Simulation summary

CoPdBiAs in Pmm2, no. 25 by PET-OMat-S (machine-learned potential) -> cell volume per atom 18.5 A^3/atom
Ta2CN in P-6m2, 2 + 2 superlattice by MACE-MPA-0 (machine-learned potential) -> cell volume per atom 11.2 A^3/atom
aluminum monoxycarbide (Al2CO) in R3m, no. 160 by MACE-MPA-0 (machine-learned potential) -> cell volume per atom 11.6 A^3/atom
MgSn2I6 in P-31m by LDA -> cell volume per atom 36.4 A^3/atom
CeLaTa2S2 in P4mm, no. 99 by LDA -> cell volume per atom 22.5 A^3/atom
PdIr in P-6m2, no. 187, (3+3) SL by PBE -> cell volume per atom 14.9 A^3/atom
Na2TaNbO6 in R3 by r2SCAN -> cell volume per atom 11.9 A^3/atom
NaAgSe in P4/nmm, no. 129 by PBE -> cell volume per atom 22.3 A^3/atom
CuAgIn2S4 in P-4m2, no. 115, (2+2) SL by MACE-MPA-0+D3(BJ) (machine-learned potential) -> cell volume per atom 22.7 A^3/atom
In2Ga2SbAs3 in R3m, no. 160 by SevenNet-0+D3(BJ) (machine-learned potential) -> cell volume per atom 27.1 A^3/atom
Cu2CoSn in Cmcm by SevenNet-0 (machine-learned potential) -> cell volume per atom 13.9 A^3/atom
ZnCdSeTe in Pmm2, no. 25, (1+1) SL by AM05 -> cell volume per atom 28.3 A^3/atom
WSiGe in Cmme, no. 67, (2+2) SL by LDA -> cell volume per atom 13.9 A^3/atom
InGaAl2O6 in Pm, no. 6, (2+2) SL by SevenNet-0 (machine-learned potential) -> cell volume per atom 11.1 A^3/atom
Ag2MnCoO4 in P-3m1, no. 164, (1+1) SL by PET-OMat-S (machine-learned potential) -> cell volume per atom 12.0 A^3/atom
Fe4CoNiPt2 in Pmmm, no. 47, (1+1) SL by SevenNet-l3i5 (machine-learned potential) -> cell volume per atom 12.8 A^3/atom